DFT results

Formula; Space group; Theory; Remark; Formation enthalpy [eV atom⁻¹]
Hf4Pt3NiGe4; R3m, no. 160; r2SCAN meta-GGA; -; -1.01
AgInSSe; Cc, no. 9; DFT (PBE); doubtful: it includes the strain energy of another functional's geometry; -0.42